compound & symmetry & case & method & remark & result & experimental value \\
\hline
Mo2WRu3Ni6 & C2/m, #12 & -2.4% (001) biaxial strain & vdW-DF2 & - & computed VBM–CBM gap 0.00 eV & - \\
PtCu & P4/nmm, #129 & - & PET-OMAD-S (machine-learned potential) & - & cell volume per atom 13.2 A^3/atom & - \\
YScC & P2/m & +2.4% uniaxial strain along [010] & PET-OMat-S (machine-learned potential) & - & E_strain 4.606 meV per atom; σ_uniaxial (tensile > 0) 2.980 GPa & - \\
AgCu & Pm-3m, #221 & lattice parameters set to PdCu values & PBEsol & without LO-TO splitting & highest-frequency Γ mode without LO–TO splitting 236 cm⁻¹ & - \\
CdCoS2 & P-4m2, #115 & - & r2SCAN+rVV10 & not the ground state & formation energy -0.35 eV/atom & - \\
TiNbTaC3 & Imm2, #44 & - & LDA & - & computed VBM–CBM gap 0.00 eV & - \\
FeAl & Cmcm & - & HSE06 & without LO-TO splitting & highest-frequency Γ mode without LO–TO splitting 378 cm⁻¹ & - \\
YRhIn2 & Cmcm, #63 & - & HSE06 & - & cell volume per atom 21.6 A^3/atom & - \\
thorianite (ThO2) & - & - & r²SCAN & - & computed minimum vertical band gap 4.998 eV & band gap 5.75 eV \\
BaSr3Al8 & P3m1, #156 & - & PET-OMat-S (machine-learned potential) & - & wavenumber of the lowest-lying optical phonon at the Brillouin zone centre (negative if imaginary) 81.84 cm⁻¹ & - \\
BaMg2SeS2 & Immm, #71 & - & HSE06 & - & cell parameter a 4.126 Å; cell parameter along the b axis 5.263 Å; c 13.30 Å; density 3.782 g cm⁻³; mean nearest-neighbour (NN) spacing 2.654 Å; average bond length from S to its 2 closest atoms 2.494 Å & - \\
ScCu2In3 & P6/mmm, #191 & - & PET-OMat-S (machine-learned potential) & - & formation energy 0.03 eV/atom & - \\